## HfZr3N (Pm-3m)
DFT-r2SCAN results
E_form: -0.81 eV per atom

## MoCo2 (Cmcm)
DFT-HSE06 results
remark: doubtful: a missing or small moment may come from starting with too little spin, or none
E_form: 0.63 eV per atom

## AgBSe2 (I-42d)
DFT-r2SCAN results
E_form: -0.13 eV per atom

## LuSc2F9 (R-3)
DFT-r2SCAN results
E_form: -4.22 eV per atom